Calculated properties

1. TiO₂/GeO₂ superlattice (rutile phase, (001) stacking), alternating 2 and 2 cation planes, zero stress: r²SCAN+rVV10 (remark: not checked against measurements) energy with respect to 0.5 rutile TiO₂ + 0.5 rutile GeO₂ 123.4 meV per formula unit